DFT results

With TM, we obtain for In4BiSb3O8 (No. 166) (remark: doubtful: it includes the strain energy of another functional's geometry) a ΔH_mix relative to InBiO2 (R-3m) and InSbO2 (R-3m) of -1.725 meV atom⁻¹.